Simulation summary

## francium yttrium telluride (FrYTe2) (P6_3/mmc, No. 194)
MS1 results
remark: doubtful: it includes the strain energy of another functional's geometry
formation enthalpy: -1.48 eV per atom